Computed values

ZnFe₈C (C2/m) | r²SCAN | site magnetic moment (max.): 2.74 μ_B | magnetization: 2.04 T | modulus of the electron spin polarization P(EF): 25 % | min(E_non-FM) − EFM: 79 meV per magnetic atom
GdLiRb₂Cl₆ (Fm3̄m) | r²SCAN (remark: the magnetic order is undecided) | site magnetic moment (max.): 6.94 μ_B | magnetization: 0.29 T | min(E_non-FM) − EFM: 0.0 meV per magnetic atom
Co₂KCsO₅ (R3̄m) | r²SCAN+U | site magnetic moment (max.): 2.75 μ_B | magnetization: 0.00 T | min(E_non-FM) − EFM: -460 meV per magnetic atom
AgNaK₂F₆ (Fm3̄m) | HSE | site magnetic moment (max.): 1.03 μ_B | magnetization: 0.00 T | min(E_non-FM) − EFM: -3 meV per magnetic atom